Calculated properties

Formula	Symmetry	Case	Method	Result
Pb3HfNb2O9	Cmmm	-2.4% biaxial strain in the (001) plane	DFT (PBE)	theoretical energy gap 0.00 eV
HgP2Cr2O8	Fddd, no. 70	-	PBE+U	volume per atom 12.9 Å³/atom